First-principles data

PBEsol ΔSCF on r²SCAN geometries run on monoclinic hafnium oxide, nitrogen atom occupying an oxygen lattice site neighboring a barium atom occupying a hafnium lattice site, charge -1, on the O site with 3 Hf at 2.04 to 2.14 Å, atom: Ba with 8 O at 2.38 to 3.33 Å and 1 N at 2.66 Å, part of the defect (remark: such values missed their lab check, which had only other elements) finished: Ba 3d XPS chemical shift vs. Ba on the Hf site (q = -2) = 1.20 eV